* La2PbSe (I41/amd): r2SCAN+rVV10 absorption cross section per unit volume of a small sphere in water from 400 to 700 nm 17 μm²/μm³, absorption cross section per unit volume of a small sphere in water from 700 to 1350 nm 7.8 μm²/μm³
* orthorhombic ZrNiAl2 (No. 63): r2SCAN absorption cross section per unit volume of a small sphere in water from 400 to 700 nm 15 μm²/μm³, absorption cross section per unit volume of a small sphere in water from 700 to 1350 nm 4.3 μm²/μm³
* rhombohedral LaCoNi2 (No. 166): r2SCAN absorption cross section per unit volume of a small sphere in water from 400 to 700 nm 14 μm²/μm³, absorption cross section per unit volume of a small sphere in water from 700 to 1350 nm 4.6 μm²/μm³
* monoclinic PdAu2Bi2Sb2 (No. 12): r2SCAN+rVV10 absorption cross section per unit volume of a small sphere in water from 400 to 700 nm 13 μm²/μm³, absorption cross section per unit volume of a small sphere in water from 700 to 1350 nm 3.7 μm²/μm³
* orthorhombic YPdSi2 (No. 62): r2SCAN absorption cross section per unit volume of a small sphere in water from 400 to 700 nm 14 μm²/μm³, absorption cross section per unit volume of a small sphere in water from 700 to 1350 nm 4.9 μm²/μm³
* shandite-type Co3Sn2S2: r2SCAN absorption cross section per unit volume of a small sphere in water from 400 to 700 nm 10 μm²/μm³, absorption cross section per unit volume of a small sphere in water from 700 to 1350 nm 4.3 μm²/μm³
* hexagonal Sc3NiPd2Al3 (No. 189): r2SCAN absorption cross section per unit volume of a small sphere in water from 400 to 700 nm 16 μm²/μm³, absorption cross section per unit volume of a small sphere in water from 700 to 1350 nm 6.4 μm²/μm³
* Zr2Ni2As3 (C2/m): r2SCAN absorption cross section per unit volume of a small sphere in water from 400 to 700 nm 14 μm²/μm³, absorption cross section per unit volume of a small sphere in water from 700 to 1350 nm 5.6 μm²/μm³
* tetragonal La3SbN (No. 127): r2SCAN+rVV10 absorption cross section per unit volume of a small sphere in water from 400 to 700 nm 21 μm²/μm³, absorption cross section per unit volume of a small sphere in water from 700 to 1350 nm 9.8 μm²/μm³
* rhombohedral Sc4Ni2RhZn (No. 166): r2SCAN absorption cross section per unit volume of a small sphere in water from 400 to 700 nm 21 μm²/μm³, absorption cross section per unit volume of a small sphere in water from 700 to 1350 nm 8.5 μm²/μm³
* monoclinic CaNiCu (No. 8): r2SCAN absorption cross section per unit volume of a small sphere in water from 400 to 700 nm 20 μm²/μm³, absorption cross section per unit volume of a small sphere in water from 700 to 1350 nm 6.2 μm²/μm³
* CaNiGeSi (Cmcm): r2SCAN absorption cross section per unit volume of a small sphere in water from 400 to 700 nm 19 μm²/μm³, absorption cross section per unit volume of a small sphere in water from 700 to 1350 nm 9.3 μm²/μm³
* tetragonal Ba4AgZn (No. 123): r2SCAN+rVV10 absorption cross section per unit volume of a small sphere in water from 400 to 700 nm 37 μm²/μm³, absorption cross section per unit volume of a small sphere in water from 700 to 1350 nm 7.9 μm²/μm³
* orthorhombic ScMg2Au (No. 63): r2SCAN absorption cross section per unit volume of a small sphere in water from 400 to 700 nm 26 μm²/μm³, absorption cross section per unit volume of a small sphere in water from 700 to 1350 nm 4.1 μm²/μm³
* monoclinic Ca2AuZn2 (No. 12): r2SCAN absorption cross section per unit volume of a small sphere in water from 400 to 700 nm 29 μm²/μm³, absorption cross section per unit volume of a small sphere in water from 700 to 1350 nm 4.7 μm²/μm³
* orthorhombic Y2Ru3Ge5 (No. 72): r2SCAN absorption cross section per unit volume of a small sphere in water from 400 to 700 nm 10 μm²/μm³, absorption cross section per unit volume of a small sphere in water from 700 to 1350 nm 5.0 μm²/μm³